Simulation summary

According to rev-vdW-DF2, tetragonal V-Fe-Co compound VFe2Co (P4/mmm) (+1.5% strain applied along the [100] axis) (remark: doubtful) has a calculated band gap of 0.00 eV. At the DFT-r2SCAN level, Ca3TaO4 (Pm-3m) shows a calculated band gap of 0.00 eV. At the HSEsol level, ferroelectric LiNbO3 (R3c) shows a calculated band gap of 4.86 eV. Measurements on it find a band gap of 4.0 eV (approximate value). According to DFT-r2SCAN, orthorhombic titanium aluminum arsenide TiAlAs (Fdd2) has a calculated band gap of 0.00 eV.